AuBa2Se5Sn in Cmc2_1, no. 36; r2SCAN+rVV10; E_f: -1.19 eV/atom
Br16Ca5Sn3 in Cm, no. 8; r2SCAN+rVV10; E_f: -1.72 eV/atom
FeIrKP2 in I-4m2, no. 119; DFT-r2SCAN; E_f: -0.62 eV/atom
SnGe2F6 in C2/c; r2SCAN+rVV10; E_f: -2.25 eV/atom
Ba2GaS5Te in Cmc2_1, no. 36; r2SCAN+rVV10; E_f: -1.33 eV/atom
Mn2NiZn in P4mm; DFT-r2SCAN; E_f: -0.18 eV/atom
Gd6Co2Ga in Immm; DFT-r2SCAN; E_f: -0.19 eV/atom
B2InIr5Mg2 in P4/mbm, no. 127; DFT-r2SCAN; E_f: -0.47 eV/atom
AlLa2Sn in Amm2, no. 38; DFT-r2SCAN; E_f: -0.72 eV/atom
Ag2IrY3 in Cmmm, no. 65; DFT-r2SCAN; E_f: -0.54 eV/atom
K4NpO12U3 in Im-3m, no. 229; r2SCAN+U; E_f: -3.15 eV/atom
BaPd4Si4 in I4/m, no. 87; DFT-r2SCAN; E_f: -0.66 eV/atom